Simulation summary

- amorphous phase of In-Ga-Zn-O with 1:4:1 cation stoichiometry, In atom (neighbours O at 2.01, 2.05, 2.09, 2.18 and 2.37 Å; nearest metal Ga at 3.20 Å; 2.63 Å from the defect) at interstitial H (charge +1; as a hydroxyl; nearest metals Ga at 2.4 Å, Zn at 2.5 Å, In at 2.6 Å, In at 2.8 Å and Zn at 3.4 Å): r2SCAN ΔSCF (remark: not checked against measurements; a learned potential made the glass; without the cell's charged background, about 0.2 eV higher per unit of positive charge) In 3d BE shift vs. mean In BE of the defect-free film 0.13 eV